First-principles data

r²SCAN gives TiNi<sub>2</sub>Al<sub>5</sub> (I4/mmm) a heat of formation of -0.59 eV/atom.